Simulation summary

Within r²SCAN, an O atom (bonded to 1 In, 2 Ga and 1 Zn; to 2 Ga and 1 Zn without the defect; 3.97 Å from the defect) at interstitial H (charge -1; as a hydroxyl; nearest metals Ga at 2.3 Å, Zn at 2.5 Å, Zn at 2.6 Å, In at 3.0 Å and Zn at 3.1 Å) in amorphous InGaZnO₄ generated with a cooling rate of 3 K/ps (remark: such values missed their lab check; a learned potential made the glass; it may ionize in a larger cell; metals trap two of the electrons, and in HSE06 such forms are almost never as stable as charge +1) is found to have a quadrupole coupling C_Q of ¹⁷O of -2.93 MHz and a field-gradient asymmetry η of 0.32.